Calculated properties

PBEsol+D3(BJ) run on tetragonal GeS2 (germanium disulphide) in I-42d, #122, +2% biaxial strain in the (100) plane finished: direction-averaged hole mass m_h (harmonic mean) = 0.505 m₀, energy relative to the unstrained structure = 3.721 meV/atom, mean in-plane normal stress in the tension-positive convention = 1.332 GPa
DFT (LDA) run on MgCu2SiS4 in Pmn21 finished: direction-averaged hole mass m_h (harmonic mean) = 0.843 m₀
optB88-vdW run on triclinic C19H14F6N2 in P-1, #2, at 1.5 GPa (remark: doubtful) finished: direction-averaged hole mass m_h (harmonic mean) = 4.096 m₀
rSCAN run on tetragonal rubidium magnesium antimonide RbMgSb in P4/nmm, #129 finished: direction-averaged hole mass m_h (harmonic mean) = 0.525 m₀